{"compound": "amorphous InGaZnO4 of low density (5.24 g/cm³)", "system": "O atom (bonded to 1 In and 2 Ga; 2.78 Å from the defect) at an O vacancy holding two H (charge 0; as two H on metals; the missing O was bonded to 2 Ga and 1 Zn; nearest metals Ga at 1.7 Å, Ga at 1.9 Å, Zn at 3.4 Å, In at 3.9 Å and Ga at 4.1 Å)", "method": "HSE06 on r2SCAN geometries", "remark": "such values missed their lab check; a learned potential made the glass", "NQCC C_Q for ¹⁷O [MHz]": 5.78}
{"compound": "Mo_Al in the surface plane of γ-TiAl(110) (Al termination)", "system": "indices in the basis of the four-atom cell's lattice vectors", "method": "rev-vdW-DF2", "vertical offset of Mo above the highest atoms of the clean substrate [angstrom]": -0.09, "Mo offset from the lattice site [angstrom]": 0.09, "shortest Mo–Ti distance [angstrom]": 2.60, "shortest Mo–Al distance [angstrom]": 2.66, "net charge on molybdenum (Bader partitioning) [e]": -1.20, "maximal displacement magnitude among host atoms [angstrom]": 0.17}